compound  case  method  remark  result
Ge dangling bond (backed by two Ge and one O) with P in place of the Ge near the interface of Al2O3 on Ge(001)  0.8 Å into the Ge from interface 1, the upper (001) face of Ge against Al2O3  HSE06  one site in one model; a metastable level; this method missed its lab check  (-1/-2) charge transition level above the Ge VBM 0.40 eV
oxygen vacancy (V_O) in the vicinity of the GeO2/Ge(001) interface  2.5 Å into the amorphous GeO2 from interface 2, at a site bonded to 2 Ge  TASK  one site in one model; one charge is only metastable; not converged with the cell's size; the same calculation in HSE06 missed its lab check  (+2/+1) charge transition level above the Ge VBM -1.18 eV; (+1/0) charge transition level above the Ge VBM -0.75 eV